[r2SCAN] MgLa2VO6 [R-3], neutral Mg on the La site (Mg_La), pure-element reservoirs, 30-atom supercell: formation energy = 3.87 eV
[PBEsol] RuTlOCl4, substitutional Te on the Cl site (Te_Cl) in a sheet, 1/16 substitution (remark: doubtful): work function = 6.21 eV
[r2SCAN+rVV10] ilmenite cadmium metastannate [R-3], substitutional Re on the Cd site (Re_Cd), 1/8 substitution (remark: doubtful: the moment doesn't fit the electron count, so bands are partly filled on this k-mesh): net spin moment of the cell = 2.715 μB, largest spin moment on one atom = 1.661 μB
[r2SCAN] Y2Cu2Ga [Cmmm]: volume = 19.9 Å³ per atom